1. bare (0001) surface of α-Al2O3, surface Al atom (bonded to 3 O, and to O of the adsorbate; 0.5 Å above the adsorbate-free surface's top heavy atom) beside intact adsorbed HCHO, coverage = 0.73/nm2: HSE06 ΔSCF on r2SCAN+rVV10 geometries core-level Al 2p3/2 binding-energy shift (relative to the substrate's own line) -0.14 eV